Task: estimate the r2SCAN molecular dynamics result for a recoiling S atom in WS2 (2H polytype, bonded to 3 W, 150-atom cell at 0 K, at r2SCAN+rVV10's lattice, kicked along [0.8 -1 0.2 -0.14], 60° from pointing at a bonded neighbour, on a line that passes 1.4 Å from the S atom 2.8 Å ahead, one trajectory after a recoil of 14.3 eV).
Answer: kinetic energy of the primary knock-on atom at 40.05 fs 4.93 eV, kinetic energy of the primary knock-on atom at 58.88 fs 2.02 eV, kinetic energy of the primary knock-on atom at 90.58 fs 0.55 eV, kinetic energy of the primary knock-on atom at 130.73 fs 0.90 eV, kinetic energy of the primary knock-on atom at 197.23 fs 0.27 eV and kinetic energy of the primary knock-on atom at 296.9 fs 0.16 eV

Task: estimate the r2SCAN molecular dynamics result for a primary knock-on nitrogen atom in BN (hexagonal BN structure, atom with 3 B neighbours, 192 atoms at 0 K, lattice from r2SCAN+rVV10, recoil direction [1 -0.55 -0.45 -0.43] (45° from a bond), passing 0.6 Å from the N atom 5.0 Å along the path, one run with a 24.8 eV recoil).
Answer: kinetic energy of the primary knock-on atom at 2.43 fs 21.09 eV, kinetic energy of the primary knock-on atom at 3.67 fs 17.91 eV, kinetic energy of the primary knock-on atom at 5.65 fs 14.80 eV, kinetic energy of the primary knock-on atom at 7.88 fs 12.50 eV, kinetic energy of the primary knock-on atom at 12.05 fs 8.24 eV and kinetic energy of the primary knock-on atom at 17.11 fs 5.34 eV

Q: What does r2SCAN molecular dynamics give for a primary knock-on hafnium atom in HfO2 (m-phase (baddeleyite), a < b < c, β = 99°, 7 oxygen neighbours, supercell of 192 atoms at 0 K, launched along [-0.66 0.46 -1], 10° from pointing at a bonded neighbour, closest approach of the path line 0.4 Å to the O atom 2.2 Å ahead, single 61.6 eV recoil event)?
A: The kinetic energy of the primary knock-on atom at 1043.43 fs is 0.04 eV.

Q: What does r2SCAN molecular dynamics give for a primary knock-on arsenic atom in AlAs [F-43m] (4-fold coordinated by Al, 144 atoms in the cell, 0 K, knock-on direction ≈3° from [100] and 52° from an outward bond vector, Al atom 4.3 Å ahead and 1.9 Å off that line, one run with recoil energy 13.1 eV)?
A: The kinetic energy of the primary knock-on atom at 6.91 fs is 12.26 eV, the kinetic energy of the primary knock-on atom at 8.91 fs is 11.77 eV, the kinetic energy of the primary knock-on atom at 13.05 fs is 10.58 eV, the kinetic energy of the primary knock-on atom at 19.72 fs is 8.69 eV, the kinetic energy of the primary knock-on atom at 27.12 fs is 7.02 eV and the kinetic energy of the primary knock-on atom at 41.44 fs is 4.73 eV.